First-principles data

Compound & Space group & Method & Result \\
\hline
Zr₂CoCuGe₂ & P3m1, #156 & r2SCAN meta-GGA & Zr 4d orbital occupancy per atom 3.2; occupied Zr 4d band center relative to the Fermi level -2.96 eV; Co 3d orbital occupancy per atom 7.9; occupied Co 3d band center relative to the Fermi level -2.08 eV; Cu 3d orbital occupancy per atom 9.7; occupied Cu 3d band center relative to the Fermi level -4.22 eV \\
V₃MnFe & C2/m, #12 & r2SCAN meta-GGA & V 3d orbital occupancy per atom 4.0; occupied V 3d band center relative to the Fermi level -2.09 eV; Mn 3d orbital occupancy per atom 5.9; occupied Mn 3d band center relative to the Fermi level -2.23 eV; Fe 3d orbital occupancy per atom 6.8; occupied Fe 3d band center relative to the Fermi level -2.66 eV \\
ScRhPdCu & Pmmm, #47 & r2SCAN meta-GGA & Cu 3d orbital occupancy per atom 9.7; occupied Cu 3d band center relative to the Fermi level -2.46 eV \\
YIn₂Sn₂ & Cmcm, #63 & r2SCAN meta-GGA & Sn 5s orbital occupancy per atom 1.5; occupied Sn 5s band center relative to the Fermi level -7.09 eV; Sn 5p orbital occupancy per atom 2.6; occupied Sn 5p band center relative to the Fermi level -2.68 eV \\
CeRhC₂ & P4₃, #78 & r2SCAN meta-GGA & C 2p orbital occupancy per atom 3.1; occupied C 2p band center relative to the Fermi level -5.21 eV \\
MnPt₉Cu₂ & P4/mmm, #123 & r2SCAN meta-GGA & Mn 3d orbital occupancy per atom 5.5; occupied Mn 3d band center relative to the Fermi level -2.97 eV; Pt 5d orbital occupancy per atom 9.0; occupied Pt 5d band center relative to the Fermi level -3.47 eV; Cu 3d orbital occupancy per atom 9.7; occupied Cu 3d band center relative to the Fermi level -2.34 eV \\
LaTaN₂S & P4mm, #99 & r2SCAN meta-GGA & N 2p orbital occupancy per atom 4.0; DOS-weighted average of E − E_VBM over occupied N 2p states -2.54 eV; S 3p orbital occupancy per atom 4.7; DOS-weighted average of E − E_VBM over occupied S 3p states -2.85 eV \\
Zr₂Pd₅Pt₅ & C2/m, #12 & r2SCAN meta-GGA & Zr 4d orbital occupancy per atom 2.8; occupied Zr 4d band center relative to the Fermi level -3.36 eV; Pd 4d orbital occupancy per atom 9.3; occupied Pd 4d band center relative to the Fermi level -2.84 eV; Pt 5d orbital occupancy per atom 9.0; occupied Pt 5d band center relative to the Fermi level -3.20 eV \\